Q: What does PBEsol give for Ge2Hf3SiN8 (space group #6)?
A: The density is 6.979 g/cm³, the mean distance to the nearest neighbour is 1.869 Å, the lattice constant a is 8.194 Å, the lattice constant b is 3.220 Å, the lattice constant c is 8.209 Å and the β of the conventional cell is 115.6 °.

Task: estimate the PBE result for a neutral S-on-Te antisite defect (S(Te)) (site 1 of 2) in Sn4SSeTe2 (space group #10) (biaxially strained by -1.5% in the (001) plane (ordered-cell indices), supercell of 32 atoms).
Answer: mean outward shift of the defect site's first shell of neighbours -0.157 Å and largest shift of a host atom 0.175 Å

Task: estimate the PBE result for neutral antisite arsenic on the bromine sublattice (site 1 of 2) in rhombohedral CrAsBr (space group R3m) (24-atom cell) (remark: doubtful: the moment doesn't fit the electron count, so bands are partly filled on this k-mesh).
Answer: calculated gap between filled and empty levels 0.000 eV

Q: What does WC give for HfZr3N4 (space group Fmmm)?
A: The density of states within about 0.4 eV of the Fermi level is 0.311 states/eV per atom.

Q: What does PBE+D3 give for the (11-20) surface of GaAl2Sb3 (space group #156) (slab thickness = 8.8 Å) (remark: doubtful: it includes the strain energy of another functional's geometry)?
A: The surface energy is 0.65 J/m².

Task: estimate the PBEsol result for a neutral W-on-Ge antisite defect (W(Ge)) in WGeSi (space group #107) (supercell size: 27 atoms).
Answer: density of states within about 0.4 eV of the Fermi level 0.327 states/eV per atom

Task: estimate the r2SCAN result for HfSnGeSiO8 (space group #2) (remark: doubtful: it includes the strain energy of another functional's geometry).
Answer: formation energy -2.51 eV per atom

Task: estimate the PBEsol result for SnSi3O8 (space group Cmmm).
Answer: lattice constant a 6.039 Å, lattice constant b 6.221 Å and lattice constant c 5.673 Å